Computed values

## Th(HSO₄)₂(SO₄) (space group P-1, triclinic)
DFT-r2SCAN results
maximum phonon frequency: 3561 cm⁻¹
highest LO phonon frequency at Γ: 3561 cm⁻¹
average phonon frequency ⟨ω⟩: 634 cm⁻¹
Debye temperature from the mean phonon frequency: 1216 K
maximum phonon gap: 1208 cm⁻¹
zero-point energy (ZPE): 117.9 meV/atom